Simulation summary

| formula | space group | system | theory | mean atomic volume [Å³/atom] |
|---|---|---|---|---|
| TiZrSb | I4mm | - | DFT-PBEsol | 19.8 |
| Ga1 In1 P3 Sc1 | P63mc, #186 | - | DFT-r2SCAN | 24.1 |
| Cd5 Hg1 S1 Te5 | P3m1, #156 | - | Stillinger-Weber (force field) | 32.3 |
| As2 La1 Mg2 | P-3m1, #164 | - | SevenNet-l3i5 (machine-learned potential) | 24.7 |
| Cd1 Mg2 Se4 Zn1 | Cm, #8 | +3% biaxial strain in the (010) plane | DFT (LDA) | 26.1 |
| Bi1 Cl6 Tl1 | P312, #149 | - | r²SCAN+D3(BJ) | 30.0 |
| Al2 Ga3 P2 Sb3 | R3m, #160 | - | PET-MAD-S 1.6 (machine-learned potential) | 25.3 |
| wurtsalt ZnZrN2 | P3m1, #156 | - | PET-OMAD-S (machine-learned potential) | 12.0 |
| Al1 As1 In2 P2 | Cm, #8 | at 1 GPa | DFT-HSE06 | 24.4 |
| Br1 H2 Lu1 | R-3m, #166 | - | rVV10 | 14.9 |
| zinc metagermanate | Amm2, #38 | - | DFT (LDA) | 13.8 |
| Pd5 Ti3 | P4/mmm, #123 | -0.8% biaxial strain in the (110) plane | DFT-r2SCAN | 15.2 |